DFT results

Compound & Space group & System & Functional & Remark & Electron band mass [mₑ] & lab value \\
\hline
trigonal AsBr₆CdTl & P312 & - & r²SCAN+SOC & doubtful & 0.98 & - \\
rhombohedral zinc telluride (ZnTe) & R-3m & - & rVV10 & - & 0.11 & ZnTe (F-43m): electron mass = 0.12 m_e (average weighted mass) \\
tetragonal AsCs₂K₂Mg₄Sb₃ & I4mm & - & GGA-PBEsol & - & 0.15 & - \\
monoclinic Li₂MgS₃SeSi & Cm & - & TASK & - & 0.51 & - \\
orthorhombic CdLi₂Rb₂Se₄Zn & C222 & - & r²SCAN & - & 0.22 & - \\
monoclinic MoS₆Te₄W₄ & Cm & ultrathin sheet, 2-layer & HSE06+D3(BJ) & - & 0.56 & - \\
SnAt2 & P63mc & - & N12-SX & - & 0.20 & - \\
triclinic Al₂Li₄S₅Se₃Tl₂ & P1 & - & GGA-PBEsol & - & 0.32 & - \\
monoclinic S₅SeSn₂Zr & Cm & ultrathin sheet, 1-layer-thick film & HISS & - & 0.96 & - \\
rhombohedral yttrium selenide (Y₂Se₃) & R-3c & - & GGA-PBEsol & - & 0.82 & - \\
tetragonal Al₄InN₄Sb & I-4 & - & TPSS & - & 0.18 & - \\
rhombohedral LaSSeTl & R3m & - & r²SCAN+SOC & - & 0.80 & - \\